Crystal, Space group, System, Theory, Result
MnCo2Ni12, No. 12, -, BLYP, net magnetic moment μ 0.91 μB per atom
Zr11TaCo2Ga4, No. 38, -, rMS-RPBEl, mean density of states in a window of roughly ±0.4 eV centred on E_F 1.045 states/eV per atom
Sr2Pt4NiSi3, No. 115, "neutral missing Si atom (5-fold site), 30-atom cell, from the pure elements", r2SCAN+rVV10, E_form 1.95 eV
α-YC2, -, "(001) surface, 6.1 Å film", MACE-MPA-0 (machine-learned potential), surface energy σ 1.46 J m-2